When Cd_In at the In core of the 90° Shockley partial dislocation in InP in F-43m (Burgers vector 1/6⟨112⟩, line along ⟨110⟩, glide plane (111), core structure: glide set, with the double-period reconstruction, one defect per 16.7 Å of line) is calculated with HSE06 on r2SCAN geometries (remark: not checked against measurements; includes the potential of a charged line, which depends on the cell), the Fermi level above the bulk VBM at which the defect at the core changes between charge states +1 and -1 is 1.21 eV.
When the band of the rock of GeH3 bonded to Si (mixed with the motion of the slab's own bonds; 4 modes per cell) at the reacting site after the step Ge2H6(g) → GeH3* + GeH3* (at the two atoms of one dimer (bare Si and bare Si)) on (2×1)-reconstructed Si0.5Ge0.5(001) surface terminated with hydrogen except at the reaction site (2.5 nm² surface cell) is calculated with PBEsol (remark: not checked against measurements; the product may have lower forms; rough, from few k-points), the sum of the two in-plane components of the infrared intensity per cell is 36 km/mol.
When the etch step (*N)3SiF + HF(g) → (*N)2SiF2 + *NH (HF breaking the Si-N back bond, with a neighbouring group of the surface as the proton's relay) on β-Si3N4(10-10) surface with 4.5 NH2 groups and 4.5 NH groups per nm² (cell area 1.32 nm²) is calculated with r2SCAN+rVV10 (remark: charges from the smooth valence density), the net Bader charge on the atoms originating from the gas, with the products adsorbed is -0.42 e.
We ran HSE06 on r2SCAN geometries on an O atom (bonded to 1 In, 1 Ga and 2 Zn; 2.75 Å from the defect) at an O vacancy with one H 2.1 Å away (charge -1; as H on metal; the missing O was bonded to 1 Ga and 2 Zn; the metals nearest to the vacant site are Zn at 1.4 Å, Ga at 1.6 Å, Zn at 2.8 Å, Zn at 3.4 Å and Zn at 3.6 Å) in non-crystalline InGaZnO4 (remark: such values missed their lab check; a learned potential made the glass; metals trap two of the electrons, and in HSE06 such forms are almost never as stable as charge +1) and found that its ¹⁷O quadrupole coupling C_Q (eQV_zz/h) is -2.34 MHz.
When one CO2 molecule in glassy GeSe2 (one amorphous cell, at the diffusion path's bottleneck, nearest atom 2.13 Å from its center in the gas-free matrix, minimum penetrant–matrix distance O–Se 2.97 Å) is calculated with r2SCAN+rVV10 (remark: a learned potential made the glass), the length of the diffusive jump over the energy barrier is 5.5 angstrom, the maximum net displacement of a glass atom in the jump over the barrier is 0.9 angstrom, the E_TS − E(shallower site) for that single hop at coarser settings is 0.07 eV and the energy barrier for that single jump from its lower-energy side at coarser settings is 0.61 eV.
We ran RPBE//rev-vdW-DF2 on the elementary step CF3C(O)CC(CF3)O* → CF2C(O)CC(CF3)O* + F* on the Al/Cu-terminated η2-CuAl(001) surface, with cell axes ordered b < c < a (remark: not checked against measurements) and found that its ΔE_rxn (species adsorbed separately) is -1.73 eV.
When a Hf atom (bonded to 5 O at 1.97 to 2.30 Å and 1 B at 2.58 Å; bonded to the added B; 2.6 Å into the monoclinic HfO2(001) from the electrode's outer plane) at interstitial B (0.6 Å outside the electrode's outer plane) in a stack of Ti3AlC(001)/m-HfO2(001)/Ti3AlC(001) stack is calculated with r2SCAN ΔSCF (remark: atoms' shifts narrowly missed their lab check; one small model of the interface; the stack's own moments are left out; a final state screened by an electron from the metal, up to 1 eV under the poorly screened one; the oxide's binding energies are probably too high), the Hf 4f core-level shift relative to the free HfF4 molecule (solid BE from E_F, molecular BE from E_vac) is -8.99 eV.
We ran ωB97X-D3(BJ) on Sn(CH3)(OH)3 + H2O → Sn(OH)4 + CH4 (gas-phase protonolysis) and found that its entropy of reaction at 298 K and 1 bar is -14.7 J/(mol K) and its ZPE contribution to the enthalpy of reaction is 1.5 kJ mol⁻¹.
We ran r2SCAN molecular dynamics on one impact of a neutral 50 eV Ar atom on initially bare monoclinic HfO2(-111), after adding 10.7 HF per nm² (incident along the normal, on a line that passes 1.26 Å from H 0.3 Å below the top and 1.79 Å from F 0.2 Å below the top, slab at 0 K) (remark: the total energy wasn't well conserved; one trajectory, not a mean) and found that its maximum recoil energy E_r,max of O slab atoms is 4.76 eV, its maximum recoil energy E_r,max of Hf slab atoms is 4.00 eV, its maximum recoil energy E_r,max of F slab atoms is 9.24 eV and its maximum recoil energy E_r,max of H slab atoms is 2.95 eV.
We ran optB86b-vdW on r2SCAN geometries on Ir diffusion via vacancies in NNb in P-6m2 (N-site substitutional–vacancy pair, vacancy also on the N site) (remark: not checked against measurements; activation energies built on it missed their lab check) and found that its barrier to migration parallel to the (001) plane is 3.24 eV, its upper bound on the 3D migration barrier is 4.02 eV and its E_saddle,max (solute hops) − E_min (solute–vacancy pair) is 3.24 eV.
We ran r2SCAN+rVV10 on one Ti adatom on the Ta(110) surface biaxially compressed by 3% (remark: functionals disagree on its spin) and found that its shortest adatom–Ta bond length at the global-minimum site is 2.65 angstrom, its adatom height at the lowest-energy site, relative to the outermost atom of the clean surface is 2.02 angstrom, its Bader charge at the most stable site is 0.58 e and its absolute Hirshfeld spin moment of the adatom at its most stable site is 1.66 Bohr magnetons.
When the etch step SOCl2(g) → Cl (on 1 Ga) + SOCl (on 1 As) (SOCl2 breaking its S-Cl bond) on unpassivated GaAs(110) surface (cell area 1.35 nm²) is calculated with RPBE//r2SCAN+rVV10 (remark: not checked against measurements; a lower path may exist), the activation energy E_a with respect to the adsorbed reactant state is 0.14 eV, the ΔE_TS vs. isolated reactants is 0.32 eV, the ΔE‡_rev is 0.95 eV and the effective activation energy E_a,eff (greatest rise from any state to any later state) is 0.32 eV.